At the transition-state theory on r²SCAN+rVV10 level, the reaction C4H7O2* + H2 → nPrCOOH + H* at a full inhibitor layer of butanoic acid (bound by nPrCOOH + OH* → C4H7O2* + H2O; 0.7 per nm²) on methylated amorphous SiO2 as a model for SiOCH, with 2.8 Si–CH3 nm⁻² and 1.4 OH nm⁻² (1.45 nm² supercell, gas pressure 10 Pa) (remark: this method missed its lab check on layers' densities and losses; one patch of a glass that a learned potential made; the slab may have a lower form) shows a lg(k_des/s⁻¹) for gaseous product desorption, T = 250 °C of 11.9 and a log10 of the reaction probability at 250 °C of -17.2.